Calculated properties

Compound & Space group & System & Functional & Remark & Lowest optical phonon at the zone centre (negative if imaginary) [cm⁻¹] \\
\hline
Cd6S5Se & P3m1 & - & PET-MAD-S 1.6 (machine-learned potential) & - & 22.24 \\
TaWO4 & P-42_1m & - & PET-OMat-S (machine-learned potential) & doubtful: it relaxed to a cell whose proportions differ from the given one's by over 8% & 108.2 \\
InScAlN3 & Cm & - & PET-OMAD-S (machine-learned potential) & - & 85.17 \\
C15 TaV2 & - & uniaxial strain ε = +1% along [001] & MACE-MPA-0 (machine-learned potential) & - & 129.6 \\